We ran DFT-r2SCAN on K5C3N6 [Im-3m] and found that its calculated band gap in the semiconducting spin channel is 4.04 eV.
We ran r2SCAN+rVV10 on Rb3Au3Bi2 [R-3m] and found that its valence-band hole effective mass within the ab plane is 0.66 m_e and its m_h* (∥ c) is 0.32 m_e.
We ran r2SCAN+rVV10 on Rb2CuScCl6 [Fm-3m] and found that its calculated direct band gap is 2.10 eV.
We ran DFT-r2SCAN on BiSn2Ag7Mg2 [Cmmm] and found that its Im ε_inter at ħω = 3 eV is 10 and its Im ε_inter at ħω = 5 eV is 4.1.
When Fr2LiInAs2 [Ibam] is calculated with r2SCAN+rVV10, the ΔH_f is -0.68 eV atom⁻¹.
We ran DFT-r2SCAN on Al3AgCa [I4mm] and found that its ω_p is 5.35 eV, its root-mean-square Fermi velocity is 7.72 ×10⁵ m/s, its product of resistivity and mean free path is 14.0 ×10⁻¹⁶ Ω m², its smallest principal plasma frequency is 4.75 eV, its ħω_p (max) is 5.63 eV and its ρλ product along the best axis is 13.3 ×10⁻¹⁶ Ω m².
When PaPbLi2Cl8 [P-1] is calculated with r2SCAN+rVV10, the Cl 3p electron count per atom (filled states) is 5.4 and the centroid of the occupied Cl 3p PDOS (E_VBM = 0) is -3.93 eV.
We ran DFT-r2SCAN on MoNb5Sb2 [P-4m2] and found that its ω_p is 3.25 eV, its root-mean-square Fermi velocity is 4.41 ×10⁵ m/s, its product of resistivity and mean free path is 21.0 ×10⁻¹⁶ Ω m², its smallest principal plasma frequency is 3.10 eV, its ħω_p (max) is 3.53 eV and its ρλ product along the best axis is 18.1 ×10⁻¹⁶ Ω m².